First-principles data

Calculations on Li₁₀PbSi₂O₁₀ (C2/m) with r2SCAN yield an average phonon frequency of the Li atoms of 422 cm-1, an average phonon frequency of the Pb atoms of 95 cm-1, an average phonon frequency of the Si atoms of 583 cm-1 and an average phonon frequency of the O atoms of 448 cm-1.
Calculations on ZnCrRhO₄ (Imma) with r²SCAN+U yield an average phonon frequency of the Zn atoms of 186 cm-1, an average phonon frequency of the Cr atoms of 316 cm-1, an average phonon frequency of the Rh atoms of 262 cm-1 and an average phonon frequency of the O atoms of 498 cm-1.
Calculations on AgCoS₂ (P6₃/mmc) with r2SCAN yield an average phonon frequency of the Ag atoms of 84 cm-1, an average phonon frequency of the Co atoms of 271 cm-1 and an average phonon frequency of the S atoms of 316 cm-1.
Calculations on hexagonal Ga₂S₃ with r2SCAN yield an average phonon frequency of the Ga atoms of 180 cm-1 and an average phonon frequency of the S atoms of 262 cm-1.
Calculations on Bi₂O₃ (P2₁/c) with r2SCAN yield an average phonon frequency of the Bi atoms of 105 cm-1 and an average phonon frequency of the O atoms of 358 cm-1.
Calculations on Ca2RhZrO6 (P21/c) with r2SCAN yield a first moment of the normalized phonon density of states of 329 cm-1, a Debye temperature from the mean phonon frequency of 631 K, a maximum phonon gap width Δω_max of 129 cm-1, a vibrational zero-point energy of 61.1 meV atom⁻¹ and a heat capacity per unit mass at constant volume and 298 K of 0.537 kJ/(kg K).
With r2SCAN, we obtain for CaTa4O11 (P6322) an average phonon frequency of the Ca atoms of 181 cm-1, an average phonon frequency of the Ta atoms of 181 cm-1 and an average phonon frequency of the O atoms of 461 cm-1.
With r2SCAN, we obtain for Nd₂SnS₅ (Pbam) a first moment of the normalized phonon density of states of 188 cm-1, a Debye temperature from the mean phonon frequency of 361 K, a maximum phonon gap width Δω_max of 0 cm-1, a vibrational zero-point energy of 35.0 meV atom⁻¹ and a heat capacity per unit mass at constant volume and 298 K of 0.325 kJ/(kg K).
Calculations on YAgS₂ (P3m1) with r2SCAN yield an average phonon frequency of the Ag atoms of 64 cm-1, an average phonon frequency of the Y atoms of 139 cm-1 and an average phonon frequency of the S atoms of 233 cm-1.
Calculations on Rb₄(O₂)₃ (P1) with r2SCAN yield a first moment of the normalized phonon density of states of 194 cm-1, a Debye temperature from the mean phonon frequency of 373 K, a maximum phonon gap width Δω_max of 548 cm-1, a vibrational zero-point energy of 36.2 meV atom⁻¹ and a heat capacity per unit mass at constant volume and 298 K of 0.511 kJ/(kg K).
With r2SCAN, we obtain for Sr₃P₁₄ (P2₁/c) an average phonon frequency of the Sr atoms of 86 cm-1 and an average phonon frequency of the P atoms of 277 cm-1.
Calculations on antiperovskite Gd₃AlC with r2SCAN yield a first moment of the normalized phonon density of states of 170 cm-1, a Debye temperature from the mean phonon frequency of 325 K, a maximum phonon gap width Δω_max of 37 cm-1, a vibrational zero-point energy of 31.5 meV atom⁻¹ and a heat capacity per unit mass at constant volume and 298 K of 0.226 kJ/(kg K).
Calculations on YScS₃ (Pnma) with r2SCAN yield an average phonon frequency of the Y atoms of 129 cm-1, an average phonon frequency of the Sc atoms of 220 cm-1 and an average phonon frequency of the S atoms of 233 cm-1.
Calculations on Y₂(CN₂)₃ (C2/m) with r2SCAN yield an average phonon frequency of the Y atoms of 176 cm-1, an average phonon frequency of the C atoms of 871 cm-1 and an average phonon frequency of the N atoms of 587 cm-1.
Calculations on Ba₃BPS₇ (Pnma) with r²SCAN+rVV10 yield an average phonon frequency of the Ba atoms of 81 cm-1, an average phonon frequency of the B atoms of 629 cm-1, an average phonon frequency of the P atoms of 416 cm-1 and an average phonon frequency of the S atoms of 230 cm-1.
Calculations on GdTaO4 (P2/c) with r2SCAN yield an average phonon frequency of the Gd atoms of 139 cm-1, an average phonon frequency of the Ta atoms of 186 cm-1 and an average phonon frequency of the O atoms of 451 cm-1.